According to rev-vdW-DF2, CH3N(CH)CH2CN(CH3)CH3(ads) on Co(0001) has a shortest interfacial C–Co bond, adsorbate C to surface Co of 1.88 angstrom, a shortest interfacial H–Co bond, adsorbate H to surface Co of 1.80 angstrom, a shortest interfacial N–Co bond, adsorbate N to surface Co of 2.05 angstrom, a C–H bond length in the adsorbate of 1.17 angstrom, a longest C-N bond length in the adsorbate of 1.48 angstrom and a d(C–C) in the adsorbate of 1.53 angstrom.